DFT results

crystal  system  method  E(ε) − E(0) [meV atom⁻¹]  stress along the uniaxial loading direction (positive for tension) [GPa]
cubic Laves phase TiCo$_{2}$  +3% uniaxial strain along [001]  EAM (force field)  5.131  4.112